Crystal  Symmetry  System  Functional  Remark  300 K lattice thermal conductivity with phonon MFPs boundary-limited to 20 nm [W/m-K]  300 K lattice thermal conductivity with phonon MFPs boundary-limited to 100 nm [W/m-K]  300 K lattice thermal conductivity with phonon MFPs boundary-limited to 1000 nm [W/m-K]
4H-SiC  P63mc  Cr on Si's site, 4H polytype, hexagonal (h) Si site, neutral, 2 unpaired electrons, 1e20 defects/cm³, averaged over directions  HSE06 (partly with r²SCAN force constants) + T-matrix and Boltzmann transport  the same calculation in r2SCAN missed its lab check; leaves out scattering by the defect's spin or reorientation; from a small supercell, whose images affect the defect strongly  26.7  60.5  124